Calculated properties

* Co$_2$ZrSi$_2$ (space group I4/mmm), r2SCAN structure: LAK + Boltzmann transport with a constant mean free path (remark: the same calculation in r2SCAN missed its lab check) ordinary weak-field Hall coefficient at 295 K (negative if electron-like) (field along a) 0.307 ×10⁻¹⁰ m³/C, ordinary weak-field Hall coefficient at 295 K (negative if electron-like) (field along c) 0.133 ×10⁻¹⁰ m³/C, ordinary weak-field Hall coefficient at 295 K (negative if electron-like) (averaged over directions) 0.249 ×10⁻¹⁰ m³/C
* W substituting for Co at the Σ11 (113)[1-10] symmetric tilt grain boundary in fluorite CoSi$_2$, 2.13 solute atoms per nm²: LAK + Landauer transport (remark: the same calculation in r2SCAN missed its lab check on pure metals' clean boundaries; may not be converged) specific resistance added to the clean boundary's -0.14 fΩ m², specific resistance 1.93 fΩ m², mean electron reflection probability 60.5 %, Landauer conductance per area 0.3143 ×10¹⁵ S/m²
* reaction cyclo[CH(Si)CHCHCHCH]* → (Cp)* + Si* on Ru/Si-terminated CsCl-type RuSi(110): rev-vdW-DF2 (remark: not checked against measurements) reaction energy (each species adsorbed separately) 0.34 eV
* isolated AlN(10-10) slab of 6 cation planes built from the P6_3mc wurtzite phase, bare: one-shot HSE06 on r2SCAN+rVV10 orbitals and geometries (remark: not checked against measurements; the k-mesh can miss a band edge) electron affinity (from the bulk band edge, mean of both faces) 1.22 eV
* the aqueous cleavage of the Ti-N bond of Ti(OH)3-NHTi(OH)3 (a cluster model of the oxidised surface of a nitride of Ti) by oxalic acid, 3 further explicit waters, etchant at 1 mol/L, a path on which the metal first binds the new group: PBE0-D3(BJ)/SMD//B3LYP-D4 (remark: this method missed its lab check; no saddle was found, so a constrained structure stands in for it; includes the metal's uptake of water; the metal may hold too few waters; forms with a further bridge, which can be much lower, were left out) Gibbs energy of the third transition state relative to the separated reactants (Ti-N breaks, 25 °C) -25.9 kJ/mol
* reaction RhCl(PF3)2(g) + 2 N2O(g) → Rh(s) + 2 POF3(g) + 1/2 Cl2(g) + 2 N2(g): optB88-vdW//rev-vdW-DF2 (remark: this method missed its lab check, putting depositions too far uphill) electronic reaction energy -5.48 eV, reaction free energy with each gas at 1 bar (200 °C) -6.43 eV, reaction free energy with each gas at 1 bar (300 °C) -6.60 eV, reaction free energy with each gas at 1 bar (400 °C) -6.77 eV
* gas-phase dissociative electron attachment e⁻ + Si(nPr)F3 → SiF3 + nPr⁻: B2GP-PLYP-D3(BJ)//ωB97X-D3(BJ) (remark: not checked against measurements) thermochemical threshold energy at 0 K 4.26 eV
* the gas-phase dissociative ionization e⁻ + TaO(OH)2 → TaO(OH) + OH⁺ + 2 e⁻: CCSD(T)//ωB97X-D3(BJ) (remark: not checked against measurements) thermochemical threshold energy at 0 K 18.39 eV
* zinc blende Al$_{0.67}$Sc$_{0.33}$N doped with Hf on 12.5% of cation sites, charge-compensated by cation vacancies on 4.17% of cation sites, stress-free, one quasi-random Al24Sc16Hf6N48 cell: HSE06 on r2SCAN+rVV10 geometries (remark: not checked against measurements) highest filled level relative to the wurtzite phase's (aligned at the anions) 0.28 eV, lowest empty level relative to the wurtzite phase's (aligned at the anions) -0.68 eV
* Os (space group P6$_3$/mmc): DFT (PBEsol) cohesive energy 9.46 eV/atom; vs experiment: cohesive energy = 787 kJ/mol (enthalpy of atomization at 298 K)
* F-covered W(110) (0.9 F atoms per nm² on the terrace), etch step *WOF3 + *F → WOF4(g) (the W is an adatom, and takes F from the terrace), 1.13 nm² cell: r2SCAN+rVV10 W-F distance at the transition state (a bond that the reaction forms) 2.07 Å, W-F distance at the transition state (a bond that the reaction breaks) 3.35 Å, lower bound on the transition state's imaginary frequency 66 cm-1
* wurtzite ZnO, Zn-site Ta, charge +3: DFT (PBEsol) on-site force constant of Ta (softest direction) 39.2 eV/Å², on-site force constant of Ta (intermediate direction) 45.4 eV/Å², on-site force constant of Ta (stiffest direction) 45.4 eV/Å²
* amorphous TiO$_2$ with 4.1 OH/nm², reaction C5H13O3Si* + H* → C5H14O3Si at a full inhibitor layer of trimethoxy(propyl)silane (bound by Si(nPr)(OMe)3 + H* → SiC5H13O2* + CH4O; 2.0 per nm²), 1.46 nm² cell: transition-state theory on HSE06-D3(BJ)//r2SCAN+rVV10 (remark: r2SCAN+rVV10 missed its lab check on layers' densities and losses; one patch of a glass that a learned potential made; with estimated vibrations) Arrhenius activation energy of the forward reaction (250 °C) 0.79 eV, log10 of the rate constant of the forward reaction in s⁻¹ (250 °C) 5.5, Arrhenius activation energy of desorption of the gaseous product (250 °C) 1.85 eV, log10 of the rate constant of desorption of the gaseous product in s⁻¹ (250 °C) 2.4
* the aqueous cleavage of the Si-Si bond of SiH(OSiH3)(SiH3)-SiH3 (a cluster model of silicon's native oxide) by water, 3 further explicit waters, in pure water, associative path: DLPNO-CCSD(T)/CBS//B3LYP-D4 plus ωB97M-V/SMD solvation (remark: this method missed its lab check) Gibbs energy barrier at 25 °C (largest rise from the reactants or any minimum reached first) 122.4 kJ/mol, log10 of the Eyring rate per bond in s⁻¹ (25 °C, in pure water) -8.7
* tin at the Σ11 (332)[1-10] symmetric tilt boundary of body-centered cubic Mo, one solute atom per 0.93 nm²: DFT (PBEsol) (remark: only its sign in r2SCAN was checked against measurements) Rice-Wang change in the work of separation per solute atom (negative if embrittling) (solute left where the cleavage finds it) -1.30 eV
* rutile TiO$_2$ with 2 Al_Ti and 1 V_O per 8-f.u. cell, lowest arrangement found, (101) film strained 50% of the way to the lattice of RuO2, space group P1: r2SCAN+rVV10 (remark: not checked against measurements) share of O in the valence band edge 0.98, share of Ti in the conduction band edge 0.89, share of O in the conduction band edge 0.09